Task: estimate the r2SCAN+U result for Mn1 O4 Rh1 (space group No. 109).
Answer: elastic constant (C11) 501 GPa, elastic constant (C12) 30.6 GPa, elastic constant (C13) 164 GPa, elastic constant (C33) 462 GPa and elastic constant (C44) 132 GPa

Q: What does r2SCAN+rVV10 give for NaOH·4H2O (space group P212121)?
A: The elastic constant (C44) is 5.7 GPa, the elastic constant (C55) is 15.3 GPa and the elastic constant (C66) is 2.3 GPa.

Task: estimate the r2SCAN result for Co3 La5 (space group No. 2).
Answer: elastic constant (C24) 0.7 GPa, elastic constant (C25) -2.9 GPa, elastic constant (C26) 3.8 GPa, elastic constant (C34) -3.0 GPa, elastic constant (C35) -2.5 GPa and elastic constant (C36) 0.8 GPa

Task: estimate the r2SCAN+rVV10 result for Cu2HgSnTe3Se (space group Cm).
Answer: elastic constant (C46) -0.4 GPa

Q: What does r2SCAN give for NbS (niobium(II) sulfide) (space group No. 62)?
A: The elastic constant (C11) is 217 GPa, the elastic constant (C12) is 81.7 GPa, the elastic constant (C13) is 131 GPa, the elastic constant (C22) is 206 GPa, the elastic constant (C23) is 60.1 GPa and the elastic constant (C33) is 219 GPa.

Q: What does r2SCAN give for B1 O3 S3 Sm3 (space group No. 2)?
A: The elastic constant (C44) is 47.1 GPa, the elastic constant (C55) is 53.2 GPa, the elastic constant (C66) is 46.9 GPa, the elastic constant (C14) is -3.3 GPa, the elastic constant (C15) is 9.7 GPa and the elastic constant (C16) is 2.5 GPa.

Q: What does r2SCAN give for Al1 Hf3 Ru4 (space group No. 47)?
A: The elastic constant (C11) is 392 GPa, the elastic constant (C12) is 126 GPa, the elastic constant (C13) is 123 GPa, the elastic constant (C22) is 338 GPa, the elastic constant (C23) is 172 GPa and the elastic constant (C33) is 338 GPa.

Q: What does r2SCAN give for C15 TiFe₂ (space group No. 227)?
A: The elastic constant (C11) is 240 GPa, the elastic constant (C12) is 98.2 GPa and the elastic constant (C44) is 107 GPa.